DFT results

1. β-LiFePO4, neutral V_Fe defect, simulation box of 28 atoms: DFT (PBEsol) net spin magnetisation per cell 14 μB, maximum local spin moment 3.844 μB
2. 1T-SnS2, Cr_Sn defect, substitution level 1/9: HISS (remark: doubtful) net spin magnetisation per cell 2 μB
3. I in Cmcm, orthorhombic, Te_I defect (site 2 of 2), substitution level 1/32: SCAN+rVV10 net spin magnetisation per cell 0.999 μB, maximum local spin moment 0.370 μB
4. NaBiTi2O6 in P4mm, tetragonal, Si_Bi defect, substitution level 1/4: DFT (PBEsol) (remark: doubtful: the cell isn't fully relaxed) net spin magnetisation per cell 0.108 μB, maximum local spin moment 0.011 μB
5. HfSnO4 in Pmmm, orthorhombic, La_Hf defect (site 2 of 2), substitution level 1/4: DFT (PBEsol) (remark: doubtful) net spin magnetisation per cell 0.402 μB, maximum local spin moment 0.060 μB
6. K3LaBr6 in R-3, rhombohedral, Sr_K defect (site 1 of 2), substitution level 1/12: DFT (PBEsol) (remark: doubtful: the moment doesn't fit the electron count, so bands are partly filled on this k-mesh) net spin magnetisation per cell 0.563 μB, maximum local spin moment 0.168 μB
7. LaLuO3 in R-3, rhombohedral, neutral V_La defect, simulation box of 30 atoms: DFT (PBEsol) (remark: doubtful: the moment doesn't fit the electron count, so bands are partly filled on this k-mesh) net spin magnetisation per cell 2.7 μB, maximum local spin moment 0.319 μB
8. chalcopyrite CuAlTe2, Hf_Al defect, 10% Hf doping: r2SCAN meta-GGA net spin magnetisation per cell 1 μB, maximum local spin moment 0.553 μB
9. Cs2WO2F4 in C2/m, monoclinic, N_O defect, substitution level 1/8: r2SCAN meta-GGA net spin magnetisation per cell 1 μB, maximum local spin moment 0.660 μB
10. Cs4Al4AsTe7 in P1, triclinic, distant dopant pair: r²SCAN+D3(BJ)-ATM net spin magnetisation per cell 2 μB, maximum local spin moment 0.406 μB
11. Mg2CoH5 in P4/nmm, neutral Mg-on-Co antisite, 32-atom cell: revTPSS (remark: doubtful: the moment doesn't fit the electron count, so bands are partly filled on this k-mesh) net spin magnetisation per cell 0.561 μB, maximum local spin moment 0.170 μB
12. scheelite-type ScVO4 in I41/a, Nb substituting for Sc, 1 in 8: r2SCAN meta-GGA net spin magnetisation per cell 2 μB, maximum local spin moment 0.743 μB
13. Dion–Jacobson layered perovskite CsSr2Nb3O10, Ir_Nb defect (6-fold site), substitution level 1/6: DFT (PBEsol) net spin magnetisation per cell 2 μB, maximum local spin moment 0.831 μB
14. In6P5As in Pmm2, orthorhombic, Ru_In defect (site 4 of 4), substitution level 1/12: DFT (PBEsol) (remark: doubtful) net spin magnetisation per cell 0.223 μB, maximum local spin moment 0.083 μB
15. CsKCd2Sb2 in P-3m1, neutral Sb-on-Cd antisite, 24-atom cell: revTPSS (remark: doubtful: the moment doesn't fit the electron count, so bands are partly filled on this k-mesh) net spin magnetisation per cell 0.667 μB, maximum local spin moment 0.119 μB
16. MgS2O7 in P-1, triclinic, Au_Mg defect (site 1 of 2), substitution level 1/4: r2SCAN meta-GGA net spin magnetisation per cell 1 μB, maximum local spin moment 0.612 μB